Simulation summary

DFT (r2SCAN) run on MgHfPd2Cu2Al2 (P-4m2) finished: bandwidth of hyperbolic dispersion = 0.00 eV, average interband contribution to Im(ε) in the 800–2500 nm range = 33